Calculated properties

We ran DFT-LDA on the Ta-Ru-Al compound TaRu4Al3 (P4/mmm) and found that its density of states within about 0.2 eV of the Fermi level is 0.522 states/eV per atom.
We ran r²SCAN+SOC on SrMgAg2In2 (P-3m1) (+1% biaxial strain in the (0001) plane) and found that its density of states within about 0.2 eV of the Fermi level is 0.399 states/eV per atom and its mean in-plane stress, positive in tension is 1.399 GPa.